Computed values

With r2SCAN meta-GGA, we obtain for Ti3Tc2Al (P4/mmm) a formation energy of -0.58 eV per atom.
Calculations on CuGa3As2Te2 (P-4m2) with r2SCAN meta-GGA yield a formation energy of -0.38 eV per atom.
With r2SCAN+rVV10, we obtain for orthorhombic AgOF (Immm) a formation energy of -0.76 eV per atom.
With r2SCAN meta-GGA, we obtain for Ge2Te3 (P-31m) a formation energy of -0.03 eV per atom.